DFT results

Task: estimate the DFT-PBEsol result for Ga substituting for Li in ilmenite-type LiNbO3 (R-3) (1 in 8).
Answer: substitution energy 3.40 eV

Q: What does DFT-PBEsol give for Mn substituting for Fe in FePt2Ni (P4mm) (1 in 8)?
A: The substitution energy is 0.04 eV.